DFT results

* gaseous RhCp(chd), name: (1,3-cyclohexadiene)(cyclopentadienyl)rhodium: ωB97M-V without VV10//ωB97X-D3(BJ) dipole moment 0.40 D
* gaseous SnCl2(NHMe2), name: dichloro(dimethylamine)tin: ωB97M-V without VV10//ωB97X-D3(BJ) dipole moment 6.01 D
* gaseous InMe3(NMe3), name: trimethyl(trimethylamine)indium: ωB97M-V without VV10//ωB97X-D3(BJ) dipole moment 3.89 D
* isolated neutral Sc–Hg atom pair, positive sign corresponds to δ+ on Hg, lowest electronic state obtained: scalar-relativistic r2SCAN permanent dipole moment (PDM) at R = 1.3 Å -5.46 D, permanent dipole moment (PDM) at R = 1.4 Å -5.95 D, permanent dipole moment (PDM) at R = 1.5 Å -6.34 D, permanent dipole moment (PDM) at R = 1.6 Å -2.73 D, permanent dipole moment (PDM) at R = 1.8 Å -2.24 D, permanent dipole moment (PDM) at R = 2 Å -1.78 D
* gaseous AlH2(C2H5): ωB97X-D3(BJ) dipole moment 0.80 D
* gaseous SnCl2(py), name: dichloro(pyridine)tin: ωB97M-V without VV10//ωB97X-D3(BJ) dipole moment 7.67 D
* isolated neutral Na–Ir atom pair, positive sign corresponds to δ+ on Ir, lowest electronic state obtained: scalar-relativistic r2SCAN permanent dipole moment (PDM) at R = 2 Å -5.09 D, permanent dipole moment (PDM) at R = 2.2 Å -5.50 D
* isolated neutral O–Rb atom pair, positive sign corresponds to δ+ on Rb, lowest electronic state obtained: scalar-relativistic r2SCAN permanent dipole moment (PDM) at R = 1 Å 1.25 D, permanent dipole moment (PDM) at R = 1.1 Å 1.33 D, permanent dipole moment (PDM) at R = 1.2 Å 1.25 D, permanent dipole moment (PDM) at R = 1.3 Å 1.49 D, permanent dipole moment (PDM) at R = 1.4 Å 2.19 D, permanent dipole moment (PDM) at R = 1.5 Å 3.06 D
* gaseous Ga2(tBu-dad)2H2, from the crystal with space group P21/c, 2 formula units per primitive cell, an ordered model of a disordered crystal: rev-vdW-DF2 dipole moment 0.00 D, average gallium–nitrogen bond length 1.997 Å
* gaseous 4-MeC6H4NH2, name: 4-methylaniline: ωB97M-V without VV10//ωB97X-D3(BJ) dipole moment 1.23 D, mean electronic polarisability at zero frequency 14.1 Å³
* gaseous SiCl4(C2H4): PBE0-D3(BJ) dipole moment 0.20 D, energy of the highest occupied molecular orbital -7.91 eV, calculated E_LUMO − E_HOMO 7.07 eV, ZPE 155.3 kJ/mol, molar entropy under standard conditions of pressure, 298 K 454 J/(mol K), ω of the strongest IR band (harmonic) 617 cm⁻¹
* gaseous SnMe(OH), name: hydroxo(methyl)tin: ωB97M-V without VV10//ωB97X-D3(BJ) dipole moment 1.57 D
* gaseous Al2Cl6, the dimer of AlCl3, from the crystal with space group C2/m, 2 formula units per primitive cell: rev-vdW-DF2 dipole moment 0.00 D, lowest harmonic wavenumber 15 cm⁻¹
* gaseous SiH2BrCl: ωB97X-D3(BJ) dipole moment 1.20 D
* gaseous Ti(OMe)4(AsH3): PBE0-D3(BJ) dipole moment 0.55 D, energy of the highest occupied molecular orbital -7.62 eV, calculated E_LUMO − E_HOMO 6.96 eV, ZPE 496.9 kJ/mol, molar entropy under standard conditions of pressure, 298 K 632 J/(mol K), ω of the strongest IR band (harmonic) 1192 cm⁻¹
* isolated neutral Kr–Ir atom pair, positive sign corresponds to δ+ on Ir, lowest electronic state obtained: scalar-relativistic r2SCAN permanent dipole moment (PDM) at R = 0.35 Å -2.56 D, permanent dipole moment (PDM) at R = 0.4 Å -3.93 D, permanent dipole moment (PDM) at R = 0.45 Å -2.13 D, permanent dipole moment (PDM) at R = 0.5 Å -0.19 D, permanent dipole moment (PDM) at R = 0.6 Å 2.13 D, permanent dipole moment (PDM) at R = 0.7 Å 1.89 D
* gaseous AlH(NHMe), name: hydrido(methylamido)aluminium: ωB97M-V without VV10//ωB97X-D3(BJ) dipole moment 1.08 D
* gaseous Ta(OOH)F4: ωB97X-D3(BJ) dipole moment 2.35 D
* gaseous Mo(OSi(OSiH3)3)F5: ωB97X-D3(BJ) dipole moment 3.52 D
* gaseous Zr(SiClF2)Cl3: ωB97X-D3(BJ) dipole moment 0.47 D
* isolated neutral Ne–Ta atom pair, positive sign corresponds to δ+ on Ta, lowest electronic state obtained: scalar-relativistic r2SCAN permanent dipole moment (PDM) at R = 1.2 Å -2.10 D, permanent dipole moment (PDM) at R = 1.3 Å -3.01 D, permanent dipole moment (PDM) at R = 1.4 Å -2.63 D, permanent dipole moment (PDM) at R = 1.5 Å -2.44 D, permanent dipole moment (PDM) at R = 1.6 Å -2.40 D, permanent dipole moment (PDM) at R = 1.8 Å -2.14 D
* gaseous In(CH3O)Cl2: ωB97X-D3(BJ) dipole moment 1.52 D
* gaseous Hf(OSi(OH)(OSiH3)2)(CH3)Cp2: ωB97X-D3(BJ) dipole moment 2.12 D
* gaseous ZrO2, name: zirconium dioxide: ωB97M-V without VV10//ωB97X-D3(BJ) dipole moment 8.12 D
* gaseous BCl2(SMe), name: dichloro(methanethiolato)borane: ωB97M-V without VV10//ωB97X-D3(BJ) dipole moment 2.19 D
* isolated neutral Y–Ag atom pair, positive sign corresponds to δ+ on Ag, lowest electronic state obtained: scalar-relativistic r2SCAN permanent dipole moment (PDM) at R = 1.3 Å -6.30 D, permanent dipole moment (PDM) at R = 1.4 Å -5.94 D, permanent dipole moment (PDM) at R = 1.5 Å -3.83 D, permanent dipole moment (PDM) at R = 1.6 Å -3.80 D, permanent dipole moment (PDM) at R = 1.8 Å -1.50 D, permanent dipole moment (PDM) at R = 2 Å -1.32 D
* gaseous GeH(NMe2)3: PBE0-D3(BJ) dipole moment 0.42 D, energy of the highest occupied molecular orbital -5.76 eV, calculated E_LUMO − E_HOMO 5.52 eV, ZPE 668.6 kJ/mol, molar entropy under standard conditions of pressure, 298 K 506 J/(mol K), ω of the strongest IR band (harmonic) 2962 cm⁻¹
* gaseous GeH3(OMe): PBE0-D3(BJ) dipole moment 1.16 D, energy of the highest occupied molecular orbital -7.77 eV, calculated E_LUMO − E_HOMO 7.54 eV, ZPE 170.7 kJ/mol, molar entropy under standard conditions of pressure, 298 K 308 J/(mol K), ω of the strongest IR band (harmonic) 2130 cm⁻¹
* gaseous RhH(acac)(OH)(CO), acac: acetylacetonate: ωB97X-D3(BJ) dipole moment 4.74 D
* gaseous InF3(SMe2): PBE0-D3(BJ) dipole moment 6.47 D, energy of the highest occupied molecular orbital -8.76 eV, calculated E_LUMO − E_HOMO 6.94 eV, ZPE 217.6 kJ/mol, molar entropy under standard conditions of pressure, 298 K 452 J/(mol K), ω of the strongest IR band (harmonic) 602 cm⁻¹
* gaseous ZnClBr: PBE0-D3(BJ) dipole moment 0.35 D, energy of the highest occupied molecular orbital -8.74 eV, calculated E_LUMO − E_HOMO 6.99 eV, ZPE 5.7 kJ/mol, molar entropy under standard conditions of pressure, 298 K 290 J/(mol K), ω of the strongest IR band (harmonic) 480 cm⁻¹
* gaseous Sn(acac)2, name: bis(acetylacetonato)tin: ωB97M-V without VV10//ωB97X-D3(BJ) dipole moment 3.80 D